Calculated properties

Au (gold) in Fm-3m, cubic, Pt_Au at the 60° 1/2⟨110⟩ dislocation, 1/2⟨110⟩(111) slip system, dislocation line along ⟨110⟩, one defect every 8.7 Å along the dislocation; GGA-PBEsol; distance from Pt to its nearest atom (in the bulk) 2.86 Å; Löwdin charge of Pt (in the bulk) -0.12 e